| compound | space group | case | method | remark | result |
|---|---|---|---|---|---|
| anatase TiO2 with 1 Ta for Ti and 1 N for O in 16 formula units | - | lowest arrangement found, stress-free, space group Pm, the ideal anatase cell's axes a ≤ b | r2SCAN+rVV10 | not checked against measurements; includes local shifts around the defects | avg. Ti polar shift ∥ a 0.000 Å; b component of the average Ti polar displacement 0.001 Å; average polar shift of Ti in the c direction 0.013 Å; ionic polarization calculated from formal charges 2.1 μC cm⁻² |
| the gas-phase dissociative ionization e⁻ + TeMe(SMe) → TeMe⁺ + SMe + 2 e⁻ | - | - | r2SCAN-D4//ωB97X-D3(BJ) | not checked against measurements | reaction threshold energy from thermochemistry at 0 K 10.40 eV |
| rutile TiO$_{2}$ supercell (8 formula units) containing 1 oxygen vacancy and 2 Ga substituting for Ti | - | (101) epilayer commensurately strained on SnO$_{2}$, most stable atomic arrangement identified, sp. gr. P1 | DFT-LDA | not checked against measurements; for one orientation of the dopants | deformation energy vs. the unstressed lattice 112.1 meV per formula unit; ½(σ$_{11}$ + σ$_{22}$) in the film plane (positive when tensile) 11.4 GPa; in-plane strain ε$_{a}$ imposed through the basal lattice constant (tensile > 0) 3.85 %; c-parameter misfit strain imposed on the film plane (+ tensile, − compressive) 8.36 % |
| ZrO$_{2}$ in the antipolar Pbca structure with a cation-site Ce doping level of 3.12% | - | stress-free, Zr$_{31}$CeO$_{64}$ SQS supercell, one configuration | DFT-LDA | not checked against measurements | computed E$_{gap}$ (counting any defect levels) 2.32 eV |
| 4H-silicon carbide | - | tungsten substitutional on silicon (WSi), 4H polytype, charge +1, spin 1/2, on the quasi-cubic site of Si, about Cs symmetry, nucleus: W with 4 C at 1.98 to 2.01 Å, part of the defect and with the most spin | DD-PBE0 on HSE06 geometries | - | Voronoi spin population of the atom 0.680 electrons |
| BN | F-43m | C on B's site, charge 0, spin 1/2, about C3v symmetry, nucleus: B with 4 N at 1.55 to 1.56 Å, 2.35 Å from the atom with the most spin, mean of 3 alike | r2SCAN on HSE06 geometries | this charge is never the stable one | ¹¹B quadrupolar coupling constant C$_{Q}$ 0.25 MHz; Voronoi spin population of the atom 0.019 electrons |
| Ga$_{2}$O$_{3}$ (amorphous) | - | O atom (neighbours Ga at 1.86 Å (which has 5 O), Ga at 1.90 Å (5 O), Ga at 1.92 Å (5 O)), quenched, defect-free, sample ID 1, 1 eV broadening applied, energy calibrant: measured ZnO peak | r2SCAN with half a core hole | not checked against measurements; a learned potential made the glass | cross section at the 1st of 3 maxima in the O K-edge NEXAFS spectrum 1.30 Mb; X-ray absorption cross-section σ at the 2nd of 3 O K-edge peaks 1.02 Mb; absolute height of the 3rd of 3 oxygen K-edge absorption peaks 1.01 Mb |
| the gas-phase dissociative ionization e⁻ + MoF5(NH2) → MoF5⁺ + NH2 + 2 e⁻ | - | - | B2GP-PLYP-D3(BJ)//ωB97X-D3(BJ) | not checked against measurements | reaction threshold energy from thermochemistry at 0 K 12.30 eV |
| Cr single atom on pristine 1H-phase NbS$_{2}$ monolayer, free-standing | - | - | rev-vdW-DF2 | the same calculation in r2SCAN+rVV10 missed its lab check | maximum binding energy over all sites, relative to the free atom (positive = bound) 4.03 eV; transition-state energy relative to the isolated atom, for passage through the sheet -1.32 eV; energy at the most stable site relative to bulk Cr 0.31 eV; saddle-point energy for Cr permeation through the sheet, relative to bulk Cr 3.02 eV |
| gas-phase reaction Sb(SiMe3)3 + HF → Sb(SiMe3)2F + SiHMe3 | - | - | ωB97M-V//PBE0-D3(BJ) | not checked against measurements; the barrier from the reactants' complex may be much higher | one-step barrier height in enthalpy at 298 K with respect to the free reactants 189.9 kJ mol⁻¹; one-step Gibbs free energy barrier at 298 K and 1 bar relative to the separated reactants 227 kJ mol⁻¹; one-step Gibbs free energy barrier at 500 K and 1 bar relative to the separated reactants 254 kJ mol⁻¹; one-step Gibbs free energy barrier at 700 K and 1 bar relative to the separated reactants 280 kJ mol⁻¹ |
| α-quartz silicon dioxide | P3$_{2}$21 | boron–nitrogen complex (BSi–NO), charge +1, spin 1/2, about C1 symmetry, nucleus: O with 2 Si at 1.59 to 1.62 Å, 3.57 Å from the atom with the most spin | DD-PBE0 on HSE06 geometries | - | ¹⁷O Fermi contact term -2.48 MHz; anisotropic ¹⁷O hyperfine coupling constant b (A∥ = a + 2b) -2.56 MHz; eQV_zz/h at the ¹⁷O nucleus -5.44 MHz; Voronoi spin population of the atom 0.012 electrons |
| Cu monomer on Ta(110) with a quarter of the first-layer atoms replaced by Au | - | - | RPBE | the same calculation in r2SCAN+rVV10 missed its lab check on metal adatoms; the added element's arrangement is assumed | adatom adsorption energy E$_{ads}$ (gas-phase atom as zero, negative if bound) -3.016 eV |
| orthorhombic TiOsGe (titanium osmium germanide) | Ima2 | relaxed using the r2SCAN functional, c the shortest axis and b the longest | hybrid DFT (HSE06) | - | Fermi velocity averaged over the Fermi surface 3.59 ×10⁵ m/s |
| a 6-atom Al cluster on bare WC(0001), ending in W | - | lowest form found, unreacted with the surface | DFT (PBEsol) | the same calculation in r2SCAN+rVV10 missed its lab check; a much lower form may have been missed; a larger cell may hold a lower, longer shape | E$_{b}$ = [n E$_{adatom}$/slab − E$_{cluster}$/slab − (n − 1) E$_{slab}$]/n 1.10 eV; E$_{detach}$ (one atom to an isolated adatom) 1.66 eV; excess energy per atom relative to the bulk metal -0.73 eV; mean adsorption energy per atom relative to free atoms (positive = exothermic) 4.54 eV; E_4 + E_2 − E$_{N}$ (adsorbed clusters, N the total number of atoms) 2.06 eV; E_3 + E_3 − E$_{N}$ (adsorbed clusters, N the total number of atoms) 1.39 eV |
| monoclinic HfO2 | P21/c | Al on Hf's site next to interstitial H, charge -1, spin 1/2, about C1 symmetry, nucleus: Hf with 7 O at 2.05 to 2.24 Å, 3.43 Å from the atom with the most spin | PBEsol on HSE06 geometries | this charge is never the stable one | Voronoi spin population of the atom 0.036 electrons |
| amorphous phase of Ta$_{2}$O$_{5}$ | - | one He atom, passing through a ring of 5 Ta and 5 O at one periodic cell's bottleneck, centred 1.84 Å from the nearest atom of the undisturbed structure, closest contact 2.37 Å between He of the gas and O of the glass | rev-vdW-DF2 on r2SCAN+rVV10 geometries | not checked against measurements; a learned potential made the glass | permeation barrier (highest point on the lowest-barrier path through the glass, relative to the free gas) 0.39 eV; overall diffusion barrier along the optimal minimum-energy path (MEP) through the glass, referenced to the lowest-energy site 0.40 eV |
| a free-standing (100) film of 6 cation layers cut from rutile (P42/mnm) TiO2 | - | 2×2 cell, with 3 × (O replaced by NH) on each face per 54 Å² cell | one-shot HSE06 on r2SCAN+rVV10 orbitals and geometries | not checked against measurements | surface energy (mean of both faces, relative to the crystal and free NH3 and H2O at 0 K) 1.67 J m⁻²; surface functionalization energy per O replaced by NH (from the bare film, reactant NH$_{3}$, byproduct H$_{2}$O, negative if downhill) 1.035 eV |
| Hf$_{0.5}$Zr$_{0.5}$O$_{2}$:(Sc,Nb) in the polar Pca2₁ phase, on 12.5% and 12.5% of cation sites respectively | - | stress-free, Hf$_{12}$Zr$_{12}$Sc$_{4}$Nb$_{4}$O$_{64}$ SQS supercell, one configuration | DFT-LDA | not checked against measurements | B$_{H}$ 220 GPa; shear modulus G (VRH) 111 GPa |
| diamond-cubic Ge | Fd-3m | Re on Ge's site, net spin 1 μB at charge 0 and 0 μB at charge -1 | DD-r2SCAN | such barriers missed their lab check, and real ones can be far lower | classical electron-capture energy barrier from the crossing of the configuration-coordinate curves, initial charge 0 1.56 eV; Marcus barrier for electron capture in charge state 0 1.84 eV; hole capture barrier from Marcus theory (initial charge state -1) 0.00 eV |
| PF$_{3}$⁺ + Cu + 2e⁻ fragmentation channel of gas-phase Cu(PF$_{3}$) under electron ionization | - | - | PBE0-D3(BJ)//ωB97X-D3(BJ) | not checked against measurements | reaction threshold energy from thermochemistry at 0 K 11.51 eV |
| amorphous InGaZnO4 | - | O atom (bonded to 2 Ga and 2 Zn; 2.68 Å from the defect) at an O vacancy holding one H (charge +1; as H on metal; the missing O was bonded to 2 Ga and 1 Zn; nearest metals Zn at 2.2 Å, Ga at 2.2 Å, Ga at 2.4 Å, Zn at 2.8 Å and Ga at 3.2 Å) | LAK on r2SCAN geometries | such values missed their lab check; a learned potential made the glass | ¹⁷O quadrupole coupling constant (C_Q) -2.81 MHz |
| gas-phase reaction SiPh(OMe)3 → SiPh(OMe)2 + OMe | - | - | ωB97M(2)//PBE0-D3(BJ) | not checked against measurements | ΔH$_{diss}$(298 K) of the bond 514.1 kJ mol⁻¹ |
| [Fe(NH$_{3}$)$_{5}$(H$_{2}$O)]2+ in water | - | octahedral geometry, quintet state | B3LYP-D4/C-PCM with no outer waters | - | harmonic wavenumber of the highest-frequency mode 3840 cm⁻¹ |
| the aqueous cleavage of the Ge-H bond of GeH(GeH3)2-H (a cluster model of germanium) by HF | - | 6 further explicit waters, etchant at 1 mol/L, direct path with no adduct | LC-ωPBE-D3(BJ)/SMD//B3LYP-D4 | this method missed its lab check; ωB97M-V's barriers for Ge and SiGe are far above those from measured etch rates | Gibbs free energy barrier at 25 °C (largest rise from the reactants or any preceding minimum) 141.2 kJ mol⁻¹; log10(k$_{Eyring}$/s⁻¹) per bond at 25 °C with 1 mol/L etchant -12.0 |
| Cl substituting for Co at the coincidence interface of Si-terminated CoSi2(111) with bcc Ta(110) | - | minimum-energy site, one solute / 1.22 nm², 5:8 surface supercell match, θ = 24.7°, Ta strains 0.5% and -1.5% | DFT (r2SCAN) | an idealized interface, with no sites tried inside the Ta | closest Cl-Ta separation at the solute atom 2.38 Å; closest Cl-Si separation at the solute atom 2.89 Å; Bader charge of the Cl solute -0.79 e; V$_{Vor}$(Cl solute) 17.8 Å^3 |
| reactant complex (RC) for TiF4 + (CH3)2NNH2 → Ti(CH3N(CH3)NH)F3 + HF (protolysis, gas phase) | - | spin singlet | ωB97X-D3(BJ) | - | Ti–F distance (bond broken in the reaction) 1.78 Å; MBO(Ti–F) for the bond broken during the reaction 0.86; H–N distance (bond broken in the reaction) 1.02 Å; MBO(H–N) for the bond broken during the reaction 0.98; titanium–nitrogen distance for the bond that the reaction forms 2.32 Å; MBO of the Ti–N bond that forms in the reaction 0.37 |
| gas-phase reaction CH3C(O)OH + Si(NH2)(OSiH3)3 → NH3 + Si(OSiH3)3(OC(O)(CH3)) | - | second reactant: a molecular model of an amino group on oxide; surface modeled: silicon oxynitride | ωB97M-V//ωB97X-D3(BJ) | not checked against measurements | enthalpy change of the reaction at 298 K -46.1 kJ mol⁻¹; Gibbs free energy change for the reaction at 100 °C and 1 bar -28.8 kJ mol⁻¹; Gibbs free energy change for the reaction at 200 °C and 1 bar -24.3 kJ mol⁻¹; Gibbs free energy change for the reaction at 300 °C and 1 bar -19.8 kJ mol⁻¹; Gibbs free energy change for the reaction at 400 °C and 1 bar -15.2 kJ mol⁻¹ |
| vacancy-compensated Cr-doped Pca2₁ ZrO$_{2}$, Cr on 6.25% of cation sites and vacancies on 1.56% of O sites | - | zero stress, single Zr$_{30}$Cr$_{2}$O$_{63}$ SQS, single domain, axis 1 ∥ long axis, axis 3 ∥ P (fluorite reference) | hybrid DFT (HSE06) | not checked against measurements | e$_{33}$ -1.46 C m⁻²; e$_{31}$ -1.60 C m⁻²; e$_{32}$ -1.51 C m⁻²; e$_{15}$ -0.26 C m⁻²; e$_{24}$ 0.55 C m⁻² |
| amorphous Ga-Zn oxide (Ga:Zn = 5:1) | - | Zn atom (neighbours O at 1.97, 1.98, 1.99, 2.20 and 2.33 Å; nearest metal Ga at 2.90 Å; 4.15 Å from the defect) at an O vacancy holding one H (charge 0; as H on metal; the missing O was bonded to 2 Ga and 1 Zn; nearest metals Ga at 1.7 Å, Ga at 1.8 Å, Zn at 2.4 Å, Ga at 2.9 Å and Ga at 3.1 Å) | LAK on r2SCAN geometries | not checked against measurements; a learned potential made the glass; the isotropic part lacks core polarization; this form is never the stable one in HSE06 | contact hyperfine coupling to the Zn-67 nucleus 8.8 MHz; ⁶⁷Zn hyperfine principal value (smallest in magnitude) 8.0 MHz; ⁶⁷Zn hyperfine principal value (intermediate in magnitude) 8.2 MHz; principal ⁶⁷Zn HFCC (largest in magnitude) 10.2 MHz |
| SiH$_{4}$ on an initially clean (110) surface of NiAl | - | adsorbed as the whole molecule, 1.08 per square nanometre | RPBE | partly dissociated, with a bond stretched by over 18% | shortest Si-Ni bond length between adsorbate and surface 2.34 Å |
| aluminum nitride (AlN) | - | interstitial aluminum (Al$_{i}$), charge +1, Cs symmetry, local vibrational mode: the only one, mostly of atoms other than the defect's Al | HSE06 at r2SCAN's lattice | may lie within the host's longitudinal optical band | harmonic frequency calculated in the 72-atom host supercell 897 cm⁻¹ |
| reaction ScI* → Sc* + I* on Al/Sc-terminated Al3Sc(111) precovered with 13.8 Al per nm² | - | 1.16 nm² surface supercell | rev-vdW-DF2 | this method puts whole depositions too far uphill | reaction energy for separately adsorbed reactants and products 1.05 eV |